First-principles data

| compound | symmetry | system | theory | remark | result |
|---|---|---|---|---|---|
| rearranged form of bare monoclinic HfO2(001), then modified (O replaced by 2 F: 11.4 per nm²) | - | recoil ejection of HfF4 from the surface, kick along the outward normal to the group HfF4 as a whole with ligands that it shared with its neighbours, which has 2 Hf-O, 1 Hf-F and 4 F-Hf bonds to the surface and whose Hf lies 1.22 Å below the highest atom, 1.06 nm² cell at 0 K, one trajectory after a recoil of 19.1 eV | r²SCAN molecular dynamics | may be off, as the trajectory didn't conserve energy well | kinetic energy of the HfF4 along the normal (at 134.59 fs) 4.50 eV; kinetic energy of the HfF4 along the normal (at 164.08 fs) 3.35 eV; kinetic energy of the HfF4 along the normal (at 195.78 fs) 2.46 eV; kinetic energy of the HfF4 along the normal (at 235.88 fs) 2.17 eV; kinetic energy of the HfF4 along the normal (at 275.18 fs) 1.98 eV; kinetic energy of the HfF4 along the normal (at 316.13 fs) 1.74 eV |
| cubic Mo | Im-3m, No. 229 | Ti_Mo–F_Mo pair (with F off-center), periodic simulation cell of 108 sites | r²SCAN | this method missed its lab check on indium's pairs in Cu and Ag; may include binding to the vacancy beside F | binding energy (of the most stable configuration found, positive if they attract) 0.395 eV |
| zinc-blende GaP | F-43m, No. 216 | Pt substitutional on Ga (PtGa), M_tot = 1 μ_B at q = 0, M_tot = 0 μ_B at q = -1 | r²SCAN | the spin is unsure | mass-weighted displacement ΔQ between the charge states (0/-1) 2.86 amu^½ Å; largest displacement of an atom between the charge states (0/-1) 0.14 Å |
| α-Al2O3(1-102), hydroxylated with 4.1 singly coordinated (terminal) OH and 4.1 bridging OH per nm² | - | ordered monolayer of the silanetriol C4H12O3Si (O-H* + R-Si(OH)3 → O-Si(OH)2R* + H2O, R = butyl), grafting density 4.11 molecules/nm², 1 per simulation cell | optB88-vdW on rev-vdW-DF2 geometries | this kind of calculation missed its lab check; such changes were mostly too negative; the silanes aren't cross-linked | change in work function on coating (the step in the vacuum level, with no band bending) -0.03 eV |
| OH-terminated α-cristobalite SiO2(101) with 4.9 single Si-OH groups per nm² | - | band of the umbrella of CH3 bonded to Al (2 modes per cell) at the reacting site after the step O-SiMe3* + AlMe3 → O-AlMe2* + SiMe4 (earlier: SiMe3(NMe2) binds at O-H and loses NMe2 as HNMe2), 1.6 nm² supercell | r²SCAN+rVV10 | such values missed their lab check in r2SCAN+rVV10; the product may have lower forms | harmonic wavenumber (intensity-weighted mean) 1210 cm-1; harmonic wavenumber with D in place of H 953 cm-1 |
| ordered Hf0.5Zr0.5O2 | Pc, No. 7 | Pt substitutional on Hf (PtHf), polar orthorhombic phase, Hf and Zr in alternate (001) planes, charge -1, spin 1/2, about C1 symmetry, nucleus: O with 1 Hf at 2.03 Å and 2 Zr at 2.03 to 2.13 Å, 2.81 Å from the atom with the most spin | r²SCAN on HSE06 geometries | - | quadrupole coupling eQVzz/h of ¹⁷O 0.89 MHz; net spin on the atom (in its Voronoi cell) 0.024 electrons |
| sulfur solute at the Σ3[1-10](111) symmetrical tilt grain boundary in body-centered cubic tungsten | - | solute concentration at the boundary of 1 atom/0.70 nm² | r²SCAN | not checked against measurements | free-surface segregation energy from a substitutional site in bulk W (negative if bound) (solute at its most stable site on either fracture surface) -5.34 eV |
| α-GeSe | - | Au substitutional on Ge (AuGe) | r²SCAN+rVV10 with HSE06 band edges | this method missed its lab check on levels | zero phonon line (hole capture at charge -3) 0.99 eV; relaxation energy (hole capture at charge -3) 0.18 eV; classical barrier to nonradiative capture (hole capture at charge -3) 0.92 eV |
| clean aluminum (111) surface | - | ordered monolayer of the phosphonic acid C4H11O3P (R-PO(OH)2 → RPO3H* + ½ H2, R = butyl), grafting density 4.15 molecules/nm², 2 per simulation cell | r²SCAN+rVV10 on rev-vdW-DF2 geometries | this kind of calculation missed its lab check; such changes were mostly too negative; a thicker slab binds a little more weakly | change in work function on coating -1.88 eV |
| amorphous In-Zn oxide (In:Zn = 1:2) | - | O atom (bonded to 2 In and 2 Zn; 2.43 Å from the defect) at an O vacancy (charge +2; the missing O was bonded to 3 In and 1 Zn; nearest metals In at 2.2 Å, Zn at 2.2 Å, In at 2.5 Å, In at 2.5 Å and Zn at 3.2 Å) | r²SCAN | not checked against measurements; a learned potential made the glass; includes a lasting rearrangement of the glass; without the cell's charged background, about 0.2 eV higher per unit of positive charge; with the core hole its sign may differ | initial-state O 1s binding-energy shift (relative to its element's mean in the defect-free film) 0.54 eV; initial-state O 1s binding-energy shift (relative to the same atom without the defect) 0.51 eV |
| amorphous In-Ga oxide (In:Ga = 3:1) | - | O atom (bonded to 2 In and 2 Ga at 1.85 to 2.44 Å), defect-free, quenched sample 8 | r²SCAN | such values missed their lab check; a learned potential made the glass | quadrupole coupling C_Q of ¹⁷O 2.84 MHz; field-gradient asymmetry η 0.75 |
| Si(100)-(2×1):Cl (one Cl per dimer atom) after exchange of 6.8 Cl per nm² for F | - | one impact of a neutral 25 eV Ar atom, normal incidence, b = 1.31 Å and 0.63 Å to Si atoms at 2.5 Å and 3.8 Å below the top respectively, Ts = 0 K | r²SCAN molecular dynamics | one trajectory, not a mean | greatest depth of the Ar (below the host's highest atom, negative above it) 3.94 Å; closest approach of the projectile to any F atom 2.18 Å; closest approach of the projectile to any Si atom 1.79 Å; greatest recoil energy of any of the slab's Si atoms 3.66 eV; greatest recoil energy of any of the slab's F atoms 0.49 eV |
| P(CH3)3 adsorbed on Al/Cu-terminated θ-CuAl2(101) | - | - | RPBE//rev-vdW-DF2 | the same calculation in rev-vdW-DF2 missed its lab check | adsorption energy (negative if bound) -0.47 eV; formation energy (against CH4(g), PH3(g) and H2(g)) 1.26 eV |
| bare Pd(111) surface | - | surface Pd atom (bonded to 9 Pd, and to C of the adsorbate; 0.1 Å above the adsorbate-free surface's top heavy atom; one of 4 alike) beside the adsorbed product of the step CoCp(CO)2 → Co(C5H5)(CO)* + CO*, adsorbate coverage of 0.95 per nm² | PBEsol ΔSCF on r²SCAN+rVV10 geometries | its lab check passed, but had no case like this; may be in another magnetic state; the product may have lower forms | core-level Pd 3d5/2 binding energy (from the Fermi level, calibrated to one measured line) 335.45 eV; core-level Pd 3d5/2 binding-energy shift (relative to the substrate's own line) 0.36 eV |
| tetragonal TiO2 | P42/mnm, No. 136 | rutile-type, [001] uniaxial tension, all other stress components relaxed | r²SCAN | past the first instability in r2SCAN | transverse strain (along [100], at 1% tensile strain) -0.3 %; transverse strain (along [100], at 2.5% tensile strain) -0.9 %; transverse strain (along [100], at 5% tensile strain) -1.7 %; transverse strain (along [100], at 7.5% tensile strain) -2.5 %; transverse strain (along [100], at 10% tensile strain) -3.2 %; transverse strain (along [100], at 12.5% tensile strain) -3.9 % |
| aqueous conversion of [CuF4(H2O)2]⁻ (octahedral, triplet) to [CuF4]⁻ (square planar, singlet) | - | atom balance closed with H2O(liq) | PBE0-D3(BJ)/SMD//B3LYP-D4 with no outer waters | not checked against measurements | standard Gibbs energy change at 25 °C -10.0 kJ/mol |